Calculated properties

crystal  symmetry  system  method  remark  result
In2B4As3Sb3  P3m1, no. 156  -  LDA  -  electronic density of states near the Fermi level (within about 0.4 eV) 0.127 states/eV per atom
ZrTiCo2Si2  Imma, no. 74  -  OFR2  -  electronic density of states near the Fermi level (within about 0.4 eV) 0.692 states/eV per atom; E_mix (ref. ZrCoSi and TiCoSi, both P4/nmm) 23.40 meV per atom
W3NbSi8  P4/mmm, no. 123  -  PBEsol  -  electronic density of states near the Fermi level (within about 0.4 eV) 0.195 states/eV per atom; shear modulus (VRH average) 180.5 GPa; isotropic Young's modulus in the Voigt–Reuss–Hill (VRH) scheme 425.1 GPa; elastic stiffness c11 375.7 GPa; elastic stiffness c12 154.0 GPa; elastic stiffness c13 101.8 GPa
ordered Hf2.5Ti0.5In  C222, no. 21  -  HSE06  doubtful: the average over energy may be far from the value at the Fermi level itself, and can even change the other way  electronic density of states near the Fermi level (within about 0.4 eV) 0.624 states/eV per atom
WBiO4  Pnc2, no. 30  -  HSE12s  -  electronic density of states near the Fermi level (within about 0.4 eV) 0.223 states/eV per atom
LuZrRu2  Fm-3m, no. 225  -  LDA  -  electronic density of states near the Fermi level (within about 0.4 eV) 0.483 states/eV per atom; E_mix (ref. LuRu and ZrRu, both Pm-3m) -38.07 meV per atom
Ca5Ag  P4/mmm, no. 123  -  BLYP  -  electronic density of states near the Fermi level (within about 0.4 eV) 1.122 states/eV per atom
InVSe2  P-6m2, no. 187  -  LDA  -  electronic density of states near the Fermi level (within about 0.4 eV) 0.501 states/eV per atom
MgAlIn2  F222, no. 22  -  TM  -  electronic density of states near the Fermi level (within about 0.4 eV) 0.404 states/eV per atom; E_mix (ref. MgIn3 and MgAl3, both I4/mmm) 61.20 meV per atom
Y6AsPS4  C2/m, no. 12  -  HSE06  -  electronic density of states near the Fermi level (within about 0.4 eV) 0.319 states/eV per atom; E_mix (ref. Y3AsS2 and Y3PS2, both P-3m1) 0.826 meV per atom
Sc3HfZr2Ni6  C2/m  +2% biaxial strain in the (001) plane  HSE06  -  electronic density of states near the Fermi level (within about 0.4 eV) 0.545 states/eV per atom; strain energy 5.726 meV per atom; mean biaxial stress (tension positive) 2.824 GPa
HfZrMoNi  P4mm, no. 99  -  HSE06  -  electronic density of states near the Fermi level (within about 0.4 eV) 0.606 states/eV per atom